DFT results

We ran r2SCAN on the (001) surface of Ir2In5 in C2/c (11.4 Å film) and found that its mean nearest-neighbor separation is 2.651 angstrom, its slab thickness between the outermost nuclei is 11.03 angstrom and its minimum distance between any two atoms is 2.517 angstrom.

When the (101) surface of Nb5IrRh4 in P4/mmm (5.6 Å film) is calculated with r2SCAN, the mean nearest-neighbor separation is 2.638 angstrom, the slab thickness between the outermost nuclei is 4.846 angstrom and the minimum distance between any two atoms is 2.580 angstrom.

When the (001) surface of Zr6NO2 in Pnnm (19.4 Å film) is calculated with r2SCAN, the mean nearest-neighbor separation is 2.239 angstrom, the slab thickness between the outermost nuclei is 17.84 angstrom and the minimum distance between any two atoms is 2.117 angstrom.

We ran r2SCAN on PtSn₂(010) surface in P2₁/c, no. 14 (13.1 Å slab) and found that its mean nearest-neighbor separation is 2.646 angstrom, its slab thickness between the outermost nuclei is 11.39 angstrom and its minimum distance between any two atoms is 2.615 angstrom.

When a (110) film of Ca₃Mg₂Al (thickness ≈ 11 Å, La substituted for the outermost Ca) is calculated with PBEsol, the mean nearest-neighbor separation is 3.229 angstrom, the vertical distance between the top and bottom atoms is 8.283 angstrom and the substituent–host nearest-neighbor distance in the film is 3.167 angstrom.

We ran r2SCAN on the (001) surface of V4Pd5 in I4/mmm (5.5 Å film) and found that its mean nearest-neighbor separation is 2.558 angstrom, its slab thickness between the outermost nuclei is 3.909 angstrom and its minimum distance between any two atoms is 2.428 angstrom.

When TiCu₂Ga(110) surface in Fm3̄m, no. 225 (4.2 Å slab) is calculated with r2SCAN, the mean nearest-neighbor separation is 2.549 angstrom, the slab thickness between the outermost nuclei is 2.611 angstrom and the minimum distance between any two atoms is 2.505 angstrom.

When Ag₂Zn₃Ga₂(001) surface in C2/m, no. 12 (6.5 Å slab) is calculated with r2SCAN, the mean nearest-neighbor separation is 2.627 angstrom, the slab thickness between the outermost nuclei is 5.330 angstrom and the minimum distance between any two atoms is 2.592 angstrom.

When Cu₃Sn(101̄0) surface in P6₃/mmc, no. 194 (9.5 Å slab) is calculated with r2SCAN, the mean nearest-neighbor separation is 2.546 angstrom, the slab thickness between the outermost nuclei is 8.042 angstrom and the minimum distance between any two atoms is 2.460 angstrom.

When the (11-20) surface of delta-Pd2Al3 in P-3m1 (8.4 Å film) is calculated with r2SCAN, the mean nearest-neighbor separation is 2.516 angstrom, the slab thickness between the outermost nuclei is 6.351 angstrom and the minimum distance between any two atoms is 2.499 angstrom.

When AgAl₇(112̄0) surface in R3̄m, no. 166 (5.7 Å slab) is calculated with r2SCAN, the mean nearest-neighbor separation is 2.739 angstrom, the slab thickness between the outermost nuclei is 4.261 angstrom and the minimum distance between any two atoms is 2.681 angstrom.

When the (110) surface of B2 ErZn in Pm-3m (5.0 Å film) is calculated with PBEsol, the mean nearest-neighbor separation is 2.910 angstrom, the slab thickness between the outermost nuclei is 2.552 angstrom and the minimum distance between any two atoms is 2.910 angstrom.

When Zr₃NO(0001) surface in R3̄, no. 148 (5.2 Å slab) is calculated with r2SCAN, the mean nearest-neighbor separation is 2.120 angstrom, the slab thickness between the outermost nuclei is 4.396 angstrom and the minimum distance between any two atoms is 2.086 angstrom.

We ran r2SCAN on B₂NP(112̄0) surface in R3m, no. 160 (4.4 Å slab) and found that its mean nearest-neighbor separation is 1.651 angstrom, its slab thickness between the outermost nuclei is 3.717 angstrom and its minimum distance between any two atoms is 1.450 angstrom.

When the (100) surface of TaNbW6 in Imm2 (7.9 Å film) is calculated with r2SCAN, the mean nearest-neighbor separation is 2.607 angstrom, the slab thickness between the outermost nuclei is 6.466 angstrom and the minimum distance between any two atoms is 2.492 angstrom.

We ran r2SCAN on the (001) face of SrV₂O₆ (strontium metavanadate) in C2/c, no. 15 (8.4 Å slab) and found that its mean nearest-neighbor separation is 1.781 angstrom, its slab thickness between the outermost nuclei is 7.759 angstrom and its minimum distance between any two atoms is 1.646 angstrom.